| Formula | Symmetry | Functional | 1D u_rms(Ga) at 0 K [Å] | 1D u_rms(Sb) at 0 K [Å] | 1D u_rms(P) at 0 K [Å] | 1D u_rms(O) at 0 K [Å] |
|---|---|---|---|---|---|---|
| GaSb3(PO4)6 | R3, rhombohedral | DFT-r2SCAN | 0.037 | 0.029 | 0.038 | 0.059 |